Calculated properties

## monoclinic Hf$_{3}$WS$_{6}$Se$_{2}$ [#12]
HSE06 results
calculated E$_{gap}$: 0.00 eV